crystal; space group; case; measured; theory; result
Zr₄SnSe₁₀; -; neutral Se-site vacancy (V_{Se}) (site 1 of 5) in a sheet, 30-atom simulation cell; -; hybrid DFT (HSE06); "calculated widest gap near the Fermi level 0.902 eV; calculated gap between filled and empty levels 0.262 eV"
CdAs₂; I4₁22; Mn replacing Cd (Mn_{Cd}), substituted fraction x = 1/16; undoped CdAs2 (I4122): band gap = 1.0 eV (approximate value, crystalline); hybrid DFT (HSE06); "calculated widest gap near the Fermi level 1.028 eV; calculated gap between filled and empty levels 1.028 eV; net spin moment of the cell 5 μB; largest spin moment on one atom 4.474 μB"